crystal; symmetry; method; DOS within ~0.2 eV of E_F [states/eV per atom]
GeMoCS; P-6m2, no. 187; PW91; 0.545
Cd3ZnSe4 (cadmium zinc selenide); R-3m, no. 166; r²SCAN; 0.211